According to r²SCAN+U, Rb4SrMn3F12 (Im-3m) has a Bader partial charge averaged over Rb sites of 0.91 e, a Bader partial charge averaged over Sr sites of 1.68 e, a Bader partial charge averaged over Mn sites of 1.64 e and a Bader partial charge averaged over F sites of -0.85 e.
At the r²SCAN level, Ba3Pt2 (R-3c) shows a plasma frequency ωp of 2.18 eV, an rms Fermi velocity ⟨v_F²⟩^(1/2) of 3.81 ×10⁵ m/s, an electrical resistivity times electron MFP of 41.1 ×10⁻¹⁶ Ω m², a minimum plasma energy ħω_p of 1.94 eV, a plasma frequency along the direction where it is highest of 2.58 eV and a ρ × λ (best axis) of 29.6 ×10⁻¹⁶ Ω m².
According to r²SCAN+rVV10, CuTe2Se2 (C2/c) has a reflectivity (450 nm) of 53 %, a reflectivity (550 nm) of 50 %, a reflectivity (633 nm) of 50 % and a reflectivity (650 nm) of 50 %.
According to r²SCAN+rVV10, MnTiS4 (P2/m) has an EFG Vzz (Mn) of -1.55 ×10²¹ V/m², a quadrupole asymmetry parameter for manganese of 0.97, a size of the Mn NMR quadrupolar coupling CQ of 12.3 MHz, a Mn NQR frequency ν_NQR (highest line) of 3.28 MHz, an EFG Vzz (Ti) of -1.41 ×10²¹ V/m² and a quadrupole asymmetry parameter for titanium of 0.39.
At the r²SCAN level, Y3Ga3Ge (Imm2) shows a distance between the nearest gallium and germanium atoms of 2.43 angstrom, a nearest-neighbour Ga–Ga distance of 2.47 angstrom, a distance between the nearest yttrium and gallium atoms of 3.00 angstrom and a distance between the nearest yttrium and germanium atoms of 3.03 angstrom.
At the r²SCAN level, V5Rh4Pt (P4/mmm) shows an occupation n_3d per V atom of 3.8, an occupied V 3d band center relative to the Fermi level of -1.90 eV, an occupation n_4d per Rh atom of 8.2, an occupied Rh 4d band center relative to the Fermi level of -3.25 eV, an occupation n_5d per Pt atom of 8.9 and an occupied Pt 5d band center relative to the Fermi level of -4.33 eV.
According to r²SCAN+U, AgNiP4O12 (C2/c) has an electron density-of-states effective mass of 18 mₑ, a conduction-band effective DOS at 300 K of 1.9e+21 per cm³, an energy separation to the next conduction band of the same spin of 0.00 eV, an effective mass of a hole (m*h) of 9.5 mₑ, a hole density-of-states effective mass of 5.8 mₑ and an effective density of states in the valence band at 300 K of 3.5e+20 per cm³.
At the r²SCAN+rVV10 level, Sb5O7I (P-62c) shows an electron effective mass in the ab plane of 0.61 mₑ and a me*[001] of 1.1 mₑ.
At the r²SCAN level, LaNi2Ga3 (Cmcm) shows a ρ × λ (worst axis) of 21.7 ×10⁻¹⁶ Ω m².
According to r²SCAN+rVV10, Sc2PuCl6 (C2/m) has a m*h,a of 1.7 mₑ and a hole effective mass along [010] of 2.6 mₑ.
At the r²SCAN level, MgCu8Sn3 (P3m1) shows a spectral width of the indefinite-permittivity range of 0.00 eV and an absorptive part ε2 of the interband dielectric function averaged from 800 to 2500 nm of 70.
According to r²SCAN shifted to the HSE06 gap, Pb3(PO4)2 (C2/c) has a photon energy hν at the 1 per micron onset of direct absorption of 5.08 eV, a calculated optical absorption onset relative to Eg of 0.44 eV, a photon energy hν at the 10 per micron onset of direct absorption of 5.63 eV, an α_direct at λ = 589 nm of 0.00 per μm and a theoretical maximum power conversion efficiency of a 0.5 μm thick solar cell from direct absorption of 0.0 %.